crystal  system  method  remark  result
amorphous form of InGaZnO4  In atom (bonded to 6 O; 3.56 Å from the defect) at interstitial H (charge -1; as a hydroxyl; nearest metals Ga at 2.4 Å, Zn at 2.7 Å, In at 2.7 Å, Ga at 2.9 Å and Ga at 3.0 Å)  HSE06 on r²SCAN geometries  such values missed their lab check, which had only other elements; a learned potential made the glass; metals trap two of the electrons, and in HSE06 such forms are almost never as stable as charge +1; includes a lasting rearrangement of the glass  ¹¹⁵In NMR quadrupolar coupling parameter C_Q 277 MHz
amorphous In-Zn oxide (In:Zn = 5:1)  In atom (bonded to 6 O; 3.80 Å from the defect) at an O vacancy (charge +2; the missing O was bonded to 1 In and 2 Zn; nearest metals In at 2.4 Å, Zn at 2.4 Å, Zn at 2.7 Å, In at 3.6 Å and In at 3.7 Å)  LAK on r²SCAN geometries  such values missed their lab check, which had only other elements; a learned potential made the glass  ¹¹⁵In NMR quadrupolar coupling parameter C_Q -303 MHz
a-InGaZnO (In:Ga:Zn = 3:1:2)  In atom (bonded to 5 O; to 6 O without the defect; 2.41 Å from the defect) at interstitial H (charge -1; as a hydroxyl; nearest metals In at 2.3 Å, In at 2.4 Å, In at 2.4 Å, In at 2.8 Å and In at 2.9 Å)  HSE06 on r²SCAN geometries  such values missed their lab check, which had only other elements; a learned potential made the glass; it may ionize in a larger cell; metals trap two of the electrons, and in HSE06 such forms are almost never as stable as charge +1  ¹¹⁵In NMR quadrupolar coupling parameter C_Q 221 MHz
a-InGaZnO (In:Ga:Zn = 3:1:1)  In atom (bonded to 5 O; to 6 O without the defect; 2.56 Å from the defect) at an O vacancy (charge 0; the missing O was bonded to 4 In; nearest metals In at 1.9 Å, In at 2.0 Å, In at 2.6 Å, In at 2.6 Å and In at 3.6 Å)  HSE06 on r²SCAN geometries  such values missed their lab check, which had only other elements; a learned potential made the glass  ¹¹⁵In NMR quadrupolar coupling parameter C_Q 240 MHz
a-InGaZnO (In:Ga:Zn = 10:1:1)  In atom (bonded to 6 O at 2.12 to 2.26 Å), defect-free, quenched sample 4  LAK on r²SCAN geometries  such values missed their lab check, which had only other elements; a learned potential made the glass  ¹¹⁵In NMR quadrupolar coupling parameter C_Q -113 MHz
In-Ga-O in the amorphous phase (In:Ga at. ratio 3:1)  In atom (bonded to 5 O at 2.05 to 2.23 Å), defect-free, quenched sample 3  HSE06 on r²SCAN geometries  such values missed their lab check, which had only other elements; a learned potential made the glass  ¹¹⁵In NMR quadrupolar coupling parameter C_Q 180 MHz
amorphous In2O3  In atom (bonded to 6 O; 3.99 Å from the defect) at an O vacancy holding one H (charge +1; as H on metal; the missing O was bonded to 4 In; nearest metals In at 1.8 Å, In at 2.6 Å, In at 2.6 Å, In at 3.6 Å and In at 3.6 Å)  r²SCAN  such values missed their lab check, which had only other elements; a learned potential made the glass; includes a lasting rearrangement of the glass  ¹¹⁵In NMR quadrupolar coupling parameter C_Q 121 MHz; EFG asymmetry parameter η 0.17
amorphous In-Ga-Zn oxide (In:Ga:Zn = 2:2:1)  In atom (bonded to 6 O at 2.15 to 2.36 Å), defect-free, quenched sample 7  HSE06 on r²SCAN geometries  such values missed their lab check, which had only other elements; a learned potential made the glass  ¹¹⁵In NMR quadrupolar coupling parameter C_Q 106 MHz